Simulation summary

With PBE+U, we obtain for TlV3O8 (P21/m) an enthalpy of formation of -2.20 eV per atom.
With DFT-PBE, we obtain for Sc5AlN6 (P-6m2) (remark: doubtful: it includes the strain energy of another functional's geometry) an enthalpy of formation of -1.66 eV per atom.